First-principles data

Task: estimate the DFT (r2SCAN) result for tetragonal OsGa₃ (space group P4₂/mnm).
Answer: electron mass (in the ab plane) 0.72 m_e and electron mass (along c) 0.83 m_e

Q: What does DFT (r2SCAN) give for orthorhombic Al₅P₃S₃ (space group Pmm2)?
A: The electron mass (along a) is 0.35 m_e, the electron mass (along c) is 0.43 m_e and the electron mass (along b) is 0.52 m_e.

Task: estimate the r2SCAN+rVV10 result for rhombohedral GdCl₂ (space group R3m).
Answer: electron mass (in the ab plane) 9.1 m_e

Q: What does r2SCAN+rVV10 give for orthorhombic K₂CuAs (space group Cmcm)?
A: The electron mass (along c) is 0.21 m_e, the electron mass (along a) is 0.76 m_e and the electron mass (along b) is 0.86 m_e.

Q: What does r2SCAN+rVV10 give for triclinic C₁₄H₁₀N₄ (space group P1̄)?
A: The electron mass (at 13° from [111]) is 0.57 m_e, the electron mass (at 8° from [11−1]) is 2.6 m_e and the electron mass (at 15° from [1−10]) is 5.9 m_e.

Task: estimate the DFT (r2SCAN) result for rhombohedral KTl₂In₃F₁₂ (space group R3̄m).
Answer: electron mass (in the ab plane) 0.76 m_e and electron mass (along c) 0.63 m_e

Q: What does DFT (r2SCAN) give for SrSc2F8 (space group C2/m)?
A: The electron mass (at 22° from c) is 2.5 m_e and the electron mass (at 2° from [101]) is 6.9 m_e.

Q: What does r2SCAN+rVV10 give for triclinic C₁₀H₈BrNO₂ (space group P1̄)?
A: The electron mass (at 28° from [111]) is 3.6 m_e, the electron mass (at 4° from [10−1]) is 4.3 m_e and the electron mass (at 15° from [1−10]) is 9.1 m_e.